DFT results

compound & space group & case & theory & remark & result \\
\hline
Lu-doped monoclinic HfO$_{2}$ (P21/c) with Lu on 6.25% of cation sites and charge-compensating vacancies on 1.56% of O sites & - & epitaxial constraint: polar phase (001), biaxial strain 0%, orientation of lowest energy for this phase, 1 SQS, Hf$_{30}$Lu$_{2}$O$_{63}$ & r2SCAN+rVV10 & - & Lu effective coordination number 6.3; mean bond length around Lu 2.199 Å; Hf effective coordination number 6.7; mean bond length around Hf 2.123 Å; O effective coordination number 3.4; mean bond length around O 2.127 Å \\
a-Si$_{3}$N$_{4}$ surface model with 4.3 NH$_{2}$ sites and 4.3 NH sites per nm² & - & etch step (*N)3Si(NH2) + HF(g) → (*N)2SiF(NH2) + *NH (HF breaking the Si-N back bond), Si site with initial Si-N bond lengths of 1.72, 1.75, 1.77 and 1.77 Å, cleavage of the 1.77 Å bond, 1.16 nm² surface cell & HSE06-D3(BJ)//r2SCAN+rVV10 & its edge-sharing tetrahedra may be unusually reactive; one patch of a glass that a learned potential made; one site of one small amorphous model; the surface is metastable, as it has a lower form & computed electronic band gap of the product-adsorbed thin slab, with surface states included 4.53 eV \\
m-Hf$_{0.5}$Zr$_{0.5}$O$_{2}$ (001) slab in vacuum (P21/c, 4 cation layers) & - & alternating Hf and Zr planes, 2 H$_{2}$O adsorbed per 27 Å² cell on each surface & one-shot HSE06 on r2SCAN+rVV10 orbitals and geometries & not checked against measurements; sensitive to the arrangement of H; the k-mesh can miss a band edge & electron affinity (EA) from the bulk conduction band minimum, higher-vacuum-level face 1.65 eV; E$_{ea}$ relative to the bulk conduction-band edge (face with the lower vacuum energy) 1.47 eV \\
a-Al$_{2}$O$_{3}$ slab with 7.2 surface OH per nm² & - & reaction Mo(MeCp)(CO)2(NO) → Mo(MeCp)(CO)(NO)* + CO (Mo(MeCp)(CO)2(NO) = dicarbonyl(methylcyclopentadienyl)(nitrosyl)molybdenum) at a full inhibitor layer of bis(dimethylamino)dimethylsilane (bound by SiMe2(NMe2)2 + H* → SiC4H12N* + C2H7N; 1.8 per nm²), less one molecule per cell,, cell footprint 1.11 nm² & r2SCAN+rVV10 & not checked against measurements; an unconfirmed saddle; one patch of a glass that a learned potential made; the slab has a lower form & TS energy relative to separated reactants 0.27 eV; activation barrier from the adsorbed state 1.34 eV; change in transition-state energy on inhibition, inhibited minus uninhibited, most favourable site on each surface 0.16 eV \\
sinoite (Si$_{2}$ON$_{2}$) & - & Pt in an interstitial position & G₀W₀@r2SCAN + r2SCAN relaxation energies & a lower state may be missing; spin-orbit coupling matters here, and is left out; less sure for a partly filled d or f shell; a charge may not be stable; an unsure finite-size correction; the carriers may be the host's own; the host's gap may be too narrow; not converged with the cell's size; not checked against measurements & (-4/-2) charge transition level above the VBM 7.22 eV \\
silanol-terminated SiO$_{2}$ (α-cristobalite, (101) face) with 4.9 single ≡Si–OH sites per nm² & - & surface O atom (bonded to Si, and to Ta of the adsorbate; 0.3 Å below the adsorbate-free surface's top heavy atom) beside the adsorbed product of the step O-TaCl4* + BEt3 → O-TaEtCl3* + BEt2Cl (earlier: TaCl5 binds at O-H and loses Cl as HCl), adsorbate coverage of 0.61 per nm² & PBEsol ΔSCF on r2SCAN+rVV10 geometries & its lab check passed, but had no case like this; the product may have lower forms & O 1s core-level binding energy (CLBE, from the surface's pre-adsorption vacuum level, aligned to one measured peak) 537.70 eV; binding energy offset of the oxygen 1s photoemission peak from the substrate's own peak -0.24 eV \\
monoclinic HfO2 & P21/c & Ta on Hf's site, charge 0, spin 1/2, about C1 symmetry, nucleus: Hf with 7 O at 2.04 to 2.26 Å, 3.29 Å from the atom with the most spin & r2SCAN on HSE06 geometries & - & N↑ − N↓ in the atom's Voronoi cell 0.001 electrons \\
isolated O⁰–V⁰ atom pair & - & lowest-energy state found, zero impact parameter, as a function of c.m. collision energy & scalar-relativistic PBE0 & not checked against measurements & minimum approach distance at an energy of 1 eV 1.188 Å; minimum approach distance at an energy of 3 eV 1.153 Å; minimum approach distance at an energy of 10 eV 1.062 Å; minimum approach distance at an energy of 30 eV 0.917 Å; minimum approach distance at an energy of 100 eV 0.725 Å; minimum approach distance at an energy of 300 eV 0.554 Å \\
pristine W(110) & - & reaction HfCp2Cl2 → C10H9Cl2Hf* + H* (by C-H scission; HfCp2Cl2 = dichlorobis(cyclopentadienyl)hafnium) at a full inhibitor layer of aniline (bound by aniline → C6H6N* + ½ H2; 2.0 per nm²), 10 Pa gas pressure, 1.48 nm² cell & transition-state theory on r2SCAN+rVV10 & not checked against measurements; with estimated vibrations & Arrhenius E$_{a}$ of the reaction from the adsorbed state at 250 °C 0.49 eV; log10 of the first-order pre-exponential factor for reaction of the adsorbed species in s⁻¹ at 250 °C 13.1; decadic logarithm of the rate coefficient in s⁻¹ for reaction out of the adsorbed state at 250 °C 8.4; log10 of the reverse rate constant in s⁻¹ at 250 °C 3.6; log10 of the reaction probability at 250 °C -0.3 \\
F⁻-mediated splitting of SiF$_{3}$-GeH$_{3}$ (SiGe model cluster) at its Si–Ge bond under aqueous conditions & - & 3 additional explicit water molecules, 1 M etchant, associative mechanism & r2SCAN-D4/SMD//B3LYP-D4 & this method missed its lab check & ΔG‡ of TS4 measured from the separated reactants at 25 °C (step with 2 H transfers) -9.5 kJ mol⁻¹; ΔG of the product complex vs. separated reactants (25 °C) -118.4 kJ mol⁻¹ \\
gas-phase dissociative electron attachment e⁻ + GeMe3(acac) → GeMe2(acac)⁻ (rearranged) + CH3 & - & acac: acetylacetonato & B2GP-PLYP-D3(BJ)//ωB97X-D3(BJ) & not checked against measurements & thermochemical reaction threshold ΔE(0 K) 1.17 eV \\
bare Co(0001) surface & - & surface Co atom (bonded to 9 Co, and to N of the adsorbate; 0.2 Å above the adsorbate-free surface's top heavy atom; one of 2 alike) beside the adsorbed product of the step SiMe3* → SiMe2* + Me* (earlier: SiMe3(NMe2) dissociates at its bond to NMe2), adsorbate coverage of 1.19 per nm² & r2SCAN ΔSCF on r2SCAN+rVV10 geometries & its lab check passed, but had no case like this; the product may have lower forms; about the mean of a spin-split line & binding energy offset of the cobalt 2p3/2 photoemission peak from the substrate's own peak -0.03 eV; Co 2p3/2 BE shift from the substrate line (initial-state part only) -0.05 eV; relaxation contribution to the Co 2p3/2 chemical shift with respect to the substrate peak 0.02 eV \\